When Au_Al in In3AlAs4 in P-43m (alloy with ordered site occupancies) is calculated with G0W0 from r2SCAN + r2SCAN+rVV10 relaxation energies (remark: spin-orbit coupling matters here, and is left out; less sure for a partly filled d or f shell; a charge may not be stable; not converged with the cell's size; not checked against measurements), the (1-/2-) thermodynamic transition level above the valence band edge is 0.83 eV.